Computed values

When an F atom (bonded to N; one of 2 alike) of intact adsorbed NF3 on bare monoclinic HfO2(001) (coverage 0.95 per nm²) is calculated with PBEsol ΔSCF on r²SCAN+rVV10 geometries (remark: its lab check passed, but had no case like this; the surface is metastable, as it has a lower form; at best metastable, as a reacted form is lower; less sure, as electrons probably drifted into a level that the hole pulls down), the core-level F 1s binding energy (from the vacuum level of the adsorbate-free surface, calibrated to one measured line) is 694.34 eV.